Simulation summary

C-doped Cu Σ5(310) GB (interstitial site 1)
functional: r2SCAN (our DFT code, relaxing)
segregation energy per defect: -0.619 eV
boundary energy: 0.47 J/m²
excess volume: 0.418 Å
specific resistance: 0.618 fΩ m²

substitutional In on Si site 1 of plane 2, with 4 Si nearest neighbors, in sample 4 of an amorphous Ti0.33Si0.67 contact to Si
functional: r2SCAN (VASP, relaxed)
segregation energy from the bulk: -0.372 eV
shift of the electron barrier: 0.199 eV
volume added by the dopant: 5.07 Å³